{"formula": "Ni4 Ru8 Ti3 V1", "sg": "I4/mmm, #139", "xc": "HSE06", "E_form [eV/atom]": -0.29}
{"formula": "Ge2 Sb4 Se3 Te5", "sg": "R3m, #160", "xc": "optB88-vdW", "remark": "doubtful: it includes the strain energy of another functional's geometry", "E_form [eV/atom]": -0.18}
{"formula": "Hf4 Ru5 Sn1", "sg": "P4/mmm, #123", "xc": "r2SCAN", "E_form [eV/atom]": -0.74}
{"formula": "Bi3 Hf2 Sb3", "sg": "Cm, #8", "xc": "PET-OMat-S (machine-learned potential)", "E_form [eV/atom]": -0.12}